Crystal; Space group; Case; Theory; Remark; Result
4H-SiC; -; Si-site Pd, lowest formation energy configuration for each q; DFT-HSE06; not checked against measurements; "ε(+1/0) − Ev 1.01 eV; linear pressure coefficient of ε(+1/0) − E_VBM 5 meV/GPa; d[EC − ε(+1/0)]/dP -3 meV/GPa"
β-Si3N4; P63/m; Bi on Si's site, net spin 0 μB at charge -1 and 1 μB at charge -2; DD-r²SCAN; it has rearranged away from the named sites; "ε(-1/-2) − Ev 5.41 eV; Ec − ε(-1/-2) 1.54 eV"